Calculated properties

| Formula | Space group | System | Theory | Result |
|---|---|---|---|---|
| orthorhombic GdCsSiS$_{4}$(001) | P2$_{1}$2$_{1}$2$_{1}$ | Cs termination above S, from the bulk band edges | HSE06 | electron affinity χ 0.5 eV |
| wurtzite aluminum nitride | P6$_{3}$mc | sulfur-silicon pair (SN–SiAl) | PBE0 | (2+/+) defect level above the top of the valence band 4.57 eV; (+/0) defect level above the top of the valence band 4.69 eV |